Simulation summary

ScTe₅ [No. 2] / DD-r²SCANH with spin-orbit coupling / offset of the lowest direct gap above the band gap computed with DD-r²SCANH 0.14 eV
PdPt₈Tc₂ [No. 12] / DFT-r2SCAN / G 104 GPa / elastic modulus (E) 277 GPa